DFT results

## KScSSe in P3m1
DFT (LDA) results
calculated E_g: 1.6 eV